{"formula": "chalcopyrite SnZnAs2", "case": "Co_Zn center, 1 in 10", "xc": "r2SCAN+rVV10", "total magnetization of the cell [μ_B]": 3, "largest local spin magnetic moment μ_spin [μ_B]": 2.151}
{"formula": "Zr-Ir-Cu compound ZrIrCu", "sg": "No. 63", "case": "(1 0 0) surface, 4.2 Å film", "xc": "HSE03", "remark": "doubtful: it includes the strain energy of another functional's geometry", "specific surface energy [J m-2]": 2.01}